1. NbBS (space group R-3m): r2SCAN+D3(BJ) average volume per atom 14 Å³/atom
2. hexagonal NiCu (space group P-6m2, hexagonal), constrained to the PdCu lattice: HSE magnetization M 0.3 μB/atom
3. rhombohedral MgHg₂ZnSe₄ (space group R3m, rhombohedral): GGA-PBEsol heat of formation -0.5 eV/atom
4. γ′-Ni₃Al (space group Pm-3m, cubic), +1% [001] uniaxial strain: WC magnetization M 0.1 μB/atom [measured: unstrained Ni3Al (L12, Pm-3m): saturation moment per atom = 0.0575 μB]
5. trigonal GaAlAs₂ (space group P3m1, trigonal), +1% (0001) biaxial strain: r2SCAN+D3(BJ) average volume per atom 23 Å³/atom
6. orthorhombic Zr₃TiN₄ (space group Pmm2, orthorhombic): GGA-PBEsol electron-phonon interaction constant lambda 0.346, mean free path le of conduction electrons at room temperature 9.171 nm
7. rhombohedral ZrTaC (space group R3m, rhombohedral), constrained to the TiTaC lattice: SevenNet-l3i5 (machine-learned potential) minimum optical phonon frequency ω_min at the Γ point (imaginary modes negative) 153.7 cm⁻¹
8. FrKBrCl (space group P2/m): mBEEF (remark: doubtful) hole eff. mass (directional harmonic avg.) 1.811 m_0
9. SrPt5 (space group P6/mmm): HSE minimum optical phonon frequency ω_min at the Γ point (imaginary modes negative) 62.79 cm⁻¹
10. monoclinic Sn₂Si₈GeC (space group Cm, monoclinic): LDA calculated energy gap 0.0 eV
11. tetragonal Y₃IrNi₂ (space group P4/mmm, tetragonal): r²SCAN (remark: doubtful) density of states within about 0.2 eV of the Fermi energy 0.559 states/eV per atom
12. rhombohedral YScN₂ (space group R3m, rhombohedral): GGA-PBEsol heat of formation -1.9 eV/atom
13. tetragonal PdIn₂ (space group I4/mcm, tetragonal): GGA-PBEsol minimum optical phonon frequency ω_min at the Γ point (imaginary modes negative) 78.34 cm⁻¹
14. orthorhombic Mg₃RhGa₂ (space group Immm, orthorhombic), -2% [100] uniaxial strain: MACE-MPA-0 (machine-learned potential) (remark: doubtful: it relaxed to a cell whose proportions differ from the given one's by over 8%; without LO-TO splitting) highest optical phonon frequency at Γ 276 cm⁻¹
15. rhombohedral Ti₂AlC (space group R3m, rhombohedral): r²SCAN heat of formation -0.8 eV/atom
16. Zr3CoAu5Al3 (space group Imm2): PET-OMat-S (machine-learned potential) average volume per atom 18 Å³/atom